First-principles data

Calculations on Ni$_{3}$Cu$_{2}$Zn$_{3}$ in Immm ((001)-plane biaxial strain: +3%) with DFT (LDA) yield a density of states within about 0.2 eV of the Fermi level of 0.403 states/eV per atom.
Calculations on TiMoS$_{2}$Te$_{2}$ in P$\bar{6}$m2 with DFT-HSE06 (remark: doubtful: it includes the strain energy of another functional's geometry) yield an energy of formation of -0.65 eV per atom.
Calculations on ordered Ge$_{0.875}$Si$_{0.125}$ in P$\bar{4}$m2 with GFN1-xTB (tight binding) yield a volume of 24.0 Å³ per atom.
With DFT-PBEsol, we obtain for CaTiIrAl in F-43m a Poisson's ratio (Hill average) of 0.328, a longitudinal speed of sound in a polycrystal of 5.090 km/s, a transverse speed of sound in a polycrystal of 2.577 km/s and an elastic Debye temperature of 337.6 K.